First-principles data

We ran r²SCAN ΔSCF on r²SCAN+rVV10 geometries on a surface Si atom (bonded to H and 2 Si, and to C of the adsorbate; 0.1 Å above the adsorbate-free surface's top heavy atom) beside reacted CF3COOH (inserted into a surface Si-Si bond) on hydrogen-passivated Si(100)-2×1 surface with a single H on every dimer atom (surface concentration Γ = 0.85 nm⁻²) (remark: other products may be lower) and found that its core-level Si 2p3/2 binding energy (from the vacuum level of the adsorbate-free surface, calibrated to one measured line) is 104.49 eV, its core-level Si 2p3/2 binding-energy shift (relative to the substrate's own line) is 0.64 eV, its initial-state part of the Si 2p3/2 shift (relative to the substrate's own line) is 0.17 eV and its final-state (screening) part of the Si 2p3/2 shift (relative to the substrate's own line) is 0.47 eV.
We ran HSE06 ΔSCF on r²SCAN+rVV10 geometries on a Si atom (in C2H6ClSi; bonded to 2 C and Cl, and to O of the surface) of the adsorbed product of the step O-H* + SiMe3Cl → O-SiMe2Cl* + CH4 on hydroxylated α-cristobalite SiO₂(101) (single silanols, 4.9 OH/nm²) (surface concentration Γ = 0.61 nm⁻²) (remark: its lab check passed, but had no case like this; the product may have lower forms) and found that its core-level Si 2p3/2 binding energy (from the vacuum level of the adsorbate-free surface, calibrated to one measured line) is 107.87 eV and its core-level Si 2p3/2 binding-energy shift (relative to the substrate's own line) is -0.82 eV.